Calculated properties

compound, system, functional, remark, thermochemical threshold energy at 0 K [eV]
reaction BH(PH₃)(g) + e⁻ → BH⁻(g) + PH₃⁺(g) + e⁻, -, B2GP-PLYP-D3(BJ)//ωB97X-D3(BJ), not checked against measurements, 10.46
Cl atom elimination from BClI upon gas-phase electron capture to leave the BI⁻ anion, -, B2GP-PLYP-D3(BJ)//ωB97X-D3(BJ), not checked against measurements, 3.20
the gas-phase dissociative electron attachment e⁻ + GaCl2(OH) → GaCl(OH)⁻ + Cl, -, r2SCAN-D4//ωB97X-D3(BJ), not checked against measurements, 1.59
the gas-phase dissociative electron attachment e⁻ + SiH2FI → SiHFI + H⁻, -, B2GP-PLYP-D3(BJ)//ωB97X-D3(BJ), not checked against measurements, 3.27
electron-induced heterolytic cleavage SrH₂ → SrH⁺ + H⁻ in the gas phase, -, ωB97M-V//ωB97X-D3(BJ), not checked against measurements, 6.94
reaction Hf(CF₃)Cl₃(g) + e⁻ → HfCl₃⁺(g) + CF₃(g) + 2e⁻, -, ωB97M-V//ωB97X-D3(BJ), not checked against measurements, 11.01
gas-phase ion-pair formation e⁻ + c-Si6H12 → H11Si6⁺ (SMILES [SiH]1[SiH2][SiH2][SiH2][SiH2][SiH2]1) + H⁻ + e⁻, parent molecule: cyclohexasilane, B2GP-PLYP-D3(BJ)//ωB97X-D3(BJ), not checked against measurements, 9.49
gas-phase DEA channel GeF(NH₂)₂ + e⁻ → GeF(NH₂)⁻ + NH₂, -, PBE0-D3(BJ)//ωB97X-D3(BJ), not checked against measurements, 1.22
H atom elimination from SiHBr₃ upon gas-phase electron capture to leave the SiBr₃⁻ anion, -, PBE0-D3(BJ)//ωB97X-D3(BJ), not checked against measurements, 0.53
the gas-phase dissociative ionization e⁻ + IrHCl → IrH + Cl⁺ + 2 e⁻, -, PBE0-D3(BJ)//ωB97X-D3(BJ), not checked against measurements, 16.35
gas-phase dissociative ionization e⁻ + c-C3F6 → C3F5 (SMILES F[C]1C(F)(F)C1(F)F) + F⁺ + 2 e⁻, parent molecule: hexafluorocyclopropane, PBE0-D3(BJ)//ωB97X-D3(BJ), -, 22.27
gas-phase dissociative ionization e⁻ + SnMe3(NHMe) → SnMe2(NHMe) + CH3⁺ + 2 e⁻, -, B2GP-PLYP-D3(BJ)//ωB97X-D3(BJ), not checked against measurements, 12.55
the gas-phase dissociative ionization e⁻ + Se(SiH3) → Se + SiH3⁺ + 2 e⁻, -, B2GP-PLYP-D3(BJ)//ωB97X-D3(BJ), not checked against measurements, 11.14
gas-phase dissociative ionization e⁻ + ZnPh → Zn⁺ + Ph + 2 e⁻, -, PBE0-D3(BJ)//ωB97X-D3(BJ), not checked against measurements, 10.35
the gas-phase dissociative electron attachment e⁻ + BCl(NEt2) → B(NEt2) + Cl⁻, -, B2GP-PLYP-D3(BJ)//ωB97X-D3(BJ), not checked against measurements, 0.28
the gas-phase dissociative ionization e⁻ + HfF3(OH) → HfF3⁺ + OH + 2 e⁻, -, CCSD(T)//ωB97X-D3(BJ), not checked against measurements, 13.85